Computed values

We ran BEEF-vdW on rev-vdW-DF2 geometries on an ordered monolayer of the phosphonic acid C8H19O3P (R-PO(OH)2 → RPO3H* + H*, R = octyl, H* on a surface anion) on adsorbate-free β-phase Ga2O3(010) (molecular coverage 2.91 nm⁻², 2 per periodic cell) (remark: this kind of calculation missed its lab check; such changes were mostly too negative; protons moved, so the layer isn't quite the equation's product; includes a rearrangement of the surface) and found that its change in work function after coating, taken as the vacuum-level step with band bending neglected is -0.98 eV.

When an ordered monolayer of the amine C10H6F17N (R-NH2 → RNH2*, R = 1H,1H,2H,2H-perfluorodecyl) on adsorbate-free rutile-type SnO2(110) (molecular coverage 2.33 nm⁻², 1 per periodic cell) is calculated with rev-vdW-DF2 (remark: this kind of calculation missed its lab check; sensitive to the slab's thickness; such changes were mostly too negative), the change in work function after coating, taken as the vacuum-level step with band bending neglected is -1.42 eV.

We ran BEEF-vdW on rev-vdW-DF2 geometries on an ordered monolayer of the thiol C12H23F3S (R-SH → RS* + ½ H2, R = 12,12,12-trifluorododecyl) on adsorbate-free Rh(111) surface (molecular coverage 4.6 nm⁻², 2 per periodic cell) (remark: this kind of calculation missed its lab check; such changes were mostly too negative) and found that its Φ_coated − Φ_uncoated is 0.37 eV.

We ran BEEF-vdW on rev-vdW-DF2 geometries on an ordered monolayer of the carboxylic acid C7HF5O2 (R-COOH → RCOO* + ½ H2, R = pentafluorophenyl) on adsorbate-free Pt(111) surface (molecular coverage 3 nm⁻², 1 per periodic cell) (remark: this kind of calculation missed its lab check; such changes were mostly too negative) and found that its Φ_coated − Φ_uncoated is -0.26 eV.

We ran optB88-vdW on rev-vdW-DF2 geometries on an ordered monolayer of the carboxylic acid C7HF5O2 (R-COOH → RCOO* + H*, R = pentafluorophenyl, H* on a surface anion) on bare w-ZnO(10-10) (molecular coverage 2.98 nm⁻², 1 per periodic cell) (remark: this kind of calculation missed its lab check; such changes were mostly too negative) and found that its change in work function after coating, taken as the vacuum-level step with band bending neglected is 0.07 eV.

When an ordered monolayer of the thiol C6HF5S (R-SH → RS* + ½ H2, R = pentafluorophenyl) on adsorbate-free Ru(0001) surface (molecular coverage 3.97 nm⁻², 2 per periodic cell) is calculated with optB88-vdW on rev-vdW-DF2 geometries (remark: this kind of calculation missed its lab check; such changes were mostly too negative; noisy by about 0.05 eV), the Φ_coated − Φ_uncoated is -0.07 eV.

We ran rev-vdW-DF2 on an ordered monolayer of C6H6O (R-OH → RO* + H*, R = phenyl, H* on a surface anion) on adsorbate-free rutile-type TiO2(110) (molecular coverage 2.61 nm⁻², 1 per periodic cell) (remark: this kind of calculation missed its lab check; sensitive to the slab's thickness; such changes were mostly too negative) and found that its change in work function after coating, taken as the vacuum-level step with band bending neglected is -1.11 eV.

When an ordered monolayer of the thiol C8H18S (R-SH → RS* + ½ H2, R = octyl) on adsorbate-free Al(111) surface (molecular coverage 4.84 nm⁻², 1 per periodic cell) is calculated with r2SCAN+rVV10 on rev-vdW-DF2 geometries (remark: this kind of calculation missed its lab check; such changes were mostly too negative; a thicker slab binds a little more weakly), the Φ_coated − Φ_uncoated is -0.95 eV.